DFT results

| Formula | Space group | Functional | Mean imaginary part of the interband dielectric function from 800 to 2500 nm |
|---|---|---|---|
| Pt₂InAl | P6₃/mmc, #194 | r²SCAN | 17 |
| MgNiAs | Pnma, #62 | r²SCAN | 18 |
| CuAu II | - | r²SCAN | 24 |
| Pt2AuZn | P4/mmm | r²SCAN | 19 |